First-principles data

S vacancy near the interface of amorphous HfO2 on monolayer MoS2, 1.5 Å into the monolayer MoS2 from interface 2, total charge +1, reaction: H in the S vacancy → the vacancy + H on a nearby anion | r2SCAN+rVV10 (remark: one path at one site in one model; the products have a lower arrangement; not checked against measurements) | barrier height for the reverse reaction 2.31 eV | reaction energy, ΔE -0.64 eV
H-terminated Ge(111) (one H per surface Ge atom), etch step (*Ge)Ge(OH)3 + HF(g) → *GeH + GeF(OH)3(g) (HF breaking the last Ge-Ge back bond; once the site has reacted with 2 H2O), in-plane cell area of 1.25 nm² | rev-vdW-DF2//r2SCAN+rVV10 (remark: r2SCAN+rVV10 missed its lab check on barriers; may include the relief of strain in an etched pit) | E(TS) − E(adsorbed products) 1.87 eV
otherwise H-terminated In0.25Ga0.75N(0001), reaction Mg(C5H5)2(g) + NH2* → NH(MgC5H5)* + C5H6(g) (exchange with a surface group; the two bonds swap partners) at a surface Ga atom, three-quarters of the surface atoms H-terminated, an adjacent Ga among them, A = 1.11 nm² per cell | r2SCAN+rVV10 (remark: not checked against measurements; a barrierless path may exist; a higher saddle may lie on the way; one random arrangement of the alloy; the saddle covers only a later part of the step; the saddle covers only part of the step) | reverse activation energy from an intermediate 1.13 eV
TiN(111) terminated by a full O layer occupying the next N lattice sites, with one O in three bearing H, reaction O-H* + SiMe3(NMe2) → O-SiMe3* + HNMe2 (first ligand exchange), surface supercell of 0.93 nm² | rev-vdW-DF2//r2SCAN+rVV10 (remark: r2SCAN+rVV10 missed its lab check on barriers; a higher saddle may lie on the way; the saddle covers only a later part of the step; the saddle covers only part of the step) | reverse activation barrier measured from the adsorbed final state 1.48 eV
near-interface Si dangling bond with three O back-bonds at SiO2/Si-strained Si0.5Ge0.5(001), 3.6 Å into the amorphous SiO2 from interface 2, total charge 0, reaction: Si-H + HCl → Si-Cl + H2 | r2SCAN+rVV10 (remark: one path at one site in one model; the products have a lower arrangement; not checked against measurements) | barrier height for the reverse reaction 2.08 eV | reaction energy, ΔE -0.51 eV
dimerized Si0.5Ge0.5(100)-(2×1) with all dimer atoms singly capped by chlorine, etch step (*Ge)GeCl3 → *GeCl + GeCl2(g) (GeCl2 leaving; once the site has reacted with 2 HCl), reacting Ge with initial Ge–Cl 2.15, 2.15, 2.16 Å and Ge–Ge 2.49 Å, 2.15 Å and 2.49 Å bonds cleaved, 1.22 nm² supercell | r2SCAN+rVV10 (remark: this method missed its lab check on barriers; includes the strain of a crowded layer; may include the relief of strain in an etched pit; one random arrangement of the alloy) | E(TS) − E(adsorbed products) 0.84 eV
H-terminated Si(001)-(2×1) under +3.0% in-plane strain, reaction BH3(g) + H* → BH2* + H2(g) (exchange with a surface group; the two bonds swap partners) at a surface Si atom, surface supercell of 2.51 nm² | r2SCAN+rVV10 (remark: not checked against measurements; a higher saddle may lie on the way; the saddle covers only a later part of the step; the saddle covers only part of the step) | reverse activation barrier measured from the adsorbed final state 0.06 eV
Si DB backed by three N atoms near the interface of Si3N4 with the polar faces of Al0.25Ga0.75N, 5.1 Å into the amorphous Si3N4 from interface 2, the N face, (000-1), of Al0.25Ga0.75N against Si3N4, total charge 0, reaction: Si• + NH3 → Si-NH2 + H | DFT (r2SCAN) (remark: one path at one site in one model; the bonds that change differ from those named; not checked against measurements) | barrier height for the reverse reaction 0.21 eV